compound	symmetry	system	theory	remark	result
ScRhAu2	P4/mmm	+3% uniaxial strain along [110], other dimensions held	PET-MAD-S 1.6 (machine-learned potential)	-	total energy per atom referenced to zero strain 7.378 meV per atom; uniaxial stress (tension positive) 4.674 GPa
Cs2GeCl5I	I4mm	+0.75% biaxial strain in the (110) plane	DFT (PBEsol)	-	total energy per atom referenced to zero strain 0.190 meV per atom; direction-averaged in-plane stress σip (positive for tension) 0.124 GPa
ordered AlP0.5Sb0.5	R3m	+1.2% biaxial strain in the (0001) plane	r2SCAN meta-GGA	-	total energy per atom referenced to zero strain 3.242 meV per atom; direction-averaged in-plane stress σip (positive for tension) 1.727 GPa
BaS3	Aea2	+2.4% uniaxial strain along [010]	DFT-LDA	-	total energy per atom referenced to zero strain 1.799 meV per atom; uniaxial stress (tension positive) 1.014 GPa
Cu2CdSnS2Se2	C2	+1.5% biaxial strain in the (001) plane, other dimensions held	r2SCAN meta-GGA	-	total energy per atom referenced to zero strain 4.533 meV per atom; direction-averaged in-plane stress σip (positive for tension) 2.045 GPa
tetragonal perovskite KNbO3	-	-3% uniaxial strain along [001]	rSCAN	-	total energy per atom referenced to zero strain 4.726 meV per atom; uniaxial stress (tension positive) -4.128 GPa
Cd3Zn2S4Se	R3m	-1.5% uniaxial strain along [11-20], other dimensions held	Stillinger-Weber (force field)	-	total energy per atom referenced to zero strain 2.177 meV per atom; uniaxial stress (tension positive) -1.976 GPa
LiI	P-3m1	+1% uniaxial strain along [1-100]	vdW-DF2	-	total energy per atom referenced to zero strain 0.139 meV per atom; uniaxial stress (tension positive) 0.141 GPa
LiYS2	I41/amd	+0.8% biaxial strain in the (001) plane	SevenNet-l3i5 (machine-learned potential)	-	total energy per atom referenced to zero strain 1.292 meV per atom; direction-averaged in-plane stress σip (positive for tension) 1.224 GPa
sinoite (Si2N2O)	-	+2.25% shear strain between [001] and [100]	r2SCAN meta-GGA	-	total energy per atom referenced to zero strain 1.196 meV per atom; σ_shear 1.437 GPa
AlBiSe	P21/m	+2.4% uniaxial strain along [010], other dimensions held	r²SCAN+D3(BJ)	-	total energy per atom referenced to zero strain 3.860 meV per atom; uniaxial stress (tension positive) 1.682 GPa
SrZn2O3	Immm	-4.5% biaxial strain in the (001) plane, other dimensions held	MACE-MPA-0 (machine-learned potential)	-	total energy per atom referenced to zero strain 46.63 meV per atom; direction-averaged in-plane stress σip (positive for tension) -14.31 GPa
Ga4AlP4Sb	Imm2	-1% biaxial strain in the (001) plane	r2SCAN meta-GGA	-	total energy per atom referenced to zero strain 1.868 meV per atom; direction-averaged in-plane stress σip (positive for tension) -1.388 GPa
wurtzite BeSe	-	+1.5% shear strain between [1-100] and [11-20]	GFN1-xTB (tight binding)	-	total energy per atom referenced to zero strain 0.832 meV per atom; σ_shear 1.044 GPa
sphalerite ZnSe	-	-1% biaxial strain in the (110) plane	DFT-LDA	-	total energy per atom referenced to zero strain 2.065 meV per atom; direction-averaged in-plane stress σip (positive for tension) -1.335 GPa
MgCdTeS	Pm	+1.8% shear strain between [001] and [010]	r2SCAN meta-GGA	-	total energy per atom referenced to zero strain 0.354 meV per atom; σ_shear 0.215 GPa
Ga5Al2SbAs6	R3m	+3% uniaxial strain along [11-20]	GFN1-xTB (tight binding)	-	total energy per atom referenced to zero strain 4.330 meV per atom; uniaxial stress (tension positive) 1.936 GPa
ZrS3	P21/m	-1.2% biaxial strain in the (001) plane	GFN1-xTB (tight binding)	doubtful: it relaxed to a cell whose proportions differ from the given one's by over 8%	total energy per atom referenced to zero strain 2.027 meV per atom; direction-averaged in-plane stress σip (positive for tension) -1.459 GPa
Rb5AuI4	I4/mmm	+1.5% biaxial strain in the (001) plane, other dimensions held	AM05	-	total energy per atom referenced to zero strain 1.445 meV per atom; direction-averaged in-plane stress σip (positive for tension) 0.312 GPa
Cd3Zn2Se2Te3	Imm2	-1% biaxial strain in the (010) plane	Stillinger-Weber (force field)	-	total energy per atom referenced to zero strain 1.580 meV per atom; direction-averaged in-plane stress σip (positive for tension) -0.862 GPa
CdHg4Se3Te2	Imm2	+1.6% biaxial strain in the (001) plane, other dimensions held	r²SCAN+rVV10	-	total energy per atom referenced to zero strain 4.944 meV per atom; direction-averaged in-plane stress σip (positive for tension) 1.531 GPa
ordered Ga0.25Al0.75N	P-43m	+1.5% biaxial strain in the (111) plane	r²SCAN-L	-	total energy per atom referenced to zero strain 6.796 meV per atom; direction-averaged in-plane stress σip (positive for tension) 7.050 GPa
Cu2SnCl6	R3	-1.5% biaxial strain in the (0001) plane	r²SCAN+D3(BJ)-ATM+SOC	-	total energy per atom referenced to zero strain 2.221 meV per atom; direction-averaged in-plane stress σip (positive for tension) -1.071 GPa
AuPS2	Cm	+2.4% uniaxial strain along [001]	r²SCAN+D4	-	total energy per atom referenced to zero strain 1.911 meV per atom; uniaxial stress (tension positive) 1.232 GPa
α-B	-	+0.75% uniaxial strain along [11-20]	r2SCAN meta-GGA	-	total energy per atom referenced to zero strain 0.495 meV per atom; uniaxial stress (tension positive) 3.068 GPa
Sr4ZnCdBi4	Cm	+2.4% biaxial strain in the (001) plane	PBE0	-	total energy per atom referenced to zero strain 7.321 meV per atom; direction-averaged in-plane stress σip (positive for tension) 1.382 GPa
Sr4As2ClBr	P2/m	+2% biaxial strain in the (100) plane, other dimensions held	PET-MAD-S 1.6 (machine-learned potential)	-	total energy per atom referenced to zero strain 6.561 meV per atom; direction-averaged in-plane stress σip (positive for tension) 1.593 GPa
ordered TlI0.5Cl0.5	Amm2	+1% biaxial strain in the (001) plane	DFT-LDA	-	total energy per atom referenced to zero strain 1.126 meV per atom; direction-averaged in-plane stress σip (positive for tension) 0.562 GPa
Ca3PBr3	Pm-3m	-1% uniaxial strain along [001]	PET-OMat-S (machine-learned potential)	-	total energy per atom referenced to zero strain 0.775 meV per atom; uniaxial stress (tension positive) -0.858 GPa
Fe5Ni	P4/mmm	+3% uniaxial strain along [001]	PET-OMat-S (machine-learned potential)	not the ground state	total energy per atom referenced to zero strain 6.087 meV per atom; uniaxial stress (tension positive) 6.022 GPa
Al5P2As3	I-4m2	+1% biaxial strain in the (110) plane	DFT-LDA	-	total energy per atom referenced to zero strain 1.596 meV per atom; direction-averaged in-plane stress σip (positive for tension) 1.183 GPa
ordered AuBr0.5I0.5	P-421m	+1% uniaxial strain along [110]	rVV10	-	total energy per atom referenced to zero strain 0.166 meV per atom; uniaxial stress (tension positive) 0.171 GPa